Computed values

## insertion channel of the gas-phase GeH$_{2}$ + RhH(CO)$_{4}$ reaction leading to Rh(GeH$_{3}$)(CO)$_{4}$
r²SCAN-D4//ωB97X-D3(BJ) results
remark: the same calculation in ωB97M-V missed its lab check on activation energies; a lower saddle may exist
298 K activation enthalpy for the singlet channel measured from the separated-reactant asymptote: -79.4 kJ mol⁻¹